First-principles data

rSCAN gives LaCu (R-3m) (on the lattice of SrCu) (remark: doubtful) a Fermi velocity averaged over the Fermi surface of 2.649 10⁵ m/s. optB88-vdW gives ordered MoSi0.5Ge0.5 (Amm2, No. 38) (remark: doubtful) a Fermi velocity averaged over the Fermi surface of 3.512 10⁵ m/s. MN15-L predicts that Hf2MnRh (P4/mmm) (+1.6% uniaxial strain along [110]) (remark: doubtful) has a Fermi velocity averaged over the Fermi surface of 4.300 10⁵ m/s. HSE06 hybrid DFT gives Sr2RhZn (R3m, No. 160) (remark: doubtful) a Fermi velocity averaged over the Fermi surface of 5.258 10⁵ m/s. GAM gives TiSi (P4/mmm, No. 123) a Fermi velocity averaged over the Fermi surface of 5.167 10⁵ m/s. DFT-LDA gives BaLa (P-3m1, No. 164) (lattice fixed to that of BaSr) (remark: doubtful) a Fermi velocity averaged over the Fermi surface of 1.892 10⁵ m/s. HSE06 hybrid DFT predicts that PdCuSb2 (P-3m1, No. 164) (remark: doubtful) has a Fermi velocity averaged over the Fermi surface of 8.636 10⁵ m/s. DFT-LDA predicts that ZnNbPt2 (P4/mmm, No. 123) (remark: doubtful) has a Fermi velocity averaged over the Fermi surface of 6.159 10⁵ m/s.